Calculated properties

Formula, Case, Theory, Remark, Quadrupole coupling C_Q of ¹⁷O [MHz]
a-InGaZnO4 obtained at a quenching rate of 270 K ps⁻¹, "O atom (bonded to 3 In and 1 Ga; 3.53 Å from the defect) at interstitial H (charge +1; as a hydroxyl; nearest metals Ga at 2.6 Å, Zn at 2.7 Å, In at 2.7 Å, In at 3.0 Å and In at 3.0 Å)", HSE06 on r2SCAN geometries, such values missed their lab check; a learned potential made the glass; includes a lasting rearrangement of the glass, -3.00